{"formula": "orthorhombic Ti2CSi", "sg": "Imm2, no. 44", "xc": "PBEsol+DMFT", "maximum dynamically screened moment of a d shell in the paramagnetic state [Bohr magnetons]": 0.225, "largest instantaneous d-electron local moment [Bohr magnetons]": 1.608, "quasiparticle mass renormalization": 1.224}
{"formula": "MgGeAs2", "sg": "I-42d", "xc": "MS-PBEl", "mean atomic volume [Å^3/atom]": 25}
{"formula": "rhombohedral RuRbO3", "sg": "R-3m, no. 166", "xc": "HSE06", "calculated electronic band gap [eV]": 0.0}
{"formula": "rhombohedral SnInCu2Sb2", "sg": "R3m, no. 160", "xc": "PBEsol", "DOS near EF (about ±0.2 eV) [states/eV per atom]": 0.404}